r²SCAN+rVV10 predicts that La8P3Te4S (space group R-3m) has a shortest La–P bond length of 2.96 Å, a shortest La–S bond length of 2.99 Å and a shortest La–Te bond length of 3.26 Å.
HSE gives monoclinic Ta2Ti2Cu3O12 (space group C2/m) a calculated bandgap energy of 3.25 eV.
r²SCAN+rVV10 predicts that orthorhombic SnBaS3 (space group Pnma) has a bulk modulus B_0 of 56 GPa.
r²SCAN+rVV10 predicts that monoclinic PaSrCs2Se4 (space group P2/m) has an occupation n_5p per Cs atom of 6.0, a Cs 5p-band center vs. VBM (occupied states) of -9.54 eV, an occupation n_6d per Pa atom of 2.4, an occupation n_5f per Pa atom of 1.8, a Pa 5f-band center vs. VBM (occupied states) of -0.92 eV and an occupation n_4p per Se atom of 4.9.
r²SCAN predicts that monoclinic ScY5 (space group Cm) has a volume per atom of 32.2 Å^3/atom.
r²SCAN+U shifted to the HSE06 gap predicts that MgMn4Si8O22 (space group P1) has a n_∞ of 1.76, an optical dielectric constant of 3.09, a real part of the complex refractive index at 589 nm of 1.54, a birefringence in the long-wavelength limit of 0.226, a double refraction for 589 nm light of 0.845 and a direct optical absorption onset E_onset at 1 μm⁻¹ of 1.96 eV.
r²SCAN+rVV10 gives CrPo2 (space group Pnnm) an average Bader volume of Cr of 14.1 Å3 and an average Bader volume of Po of 36.3 Å3.
r²SCAN+U predicts that orthorhombic Pt3CuO6 (space group Cmmm) has a density of states at the Fermi energy including spin-orbit interaction of 0.17 per eV per atom.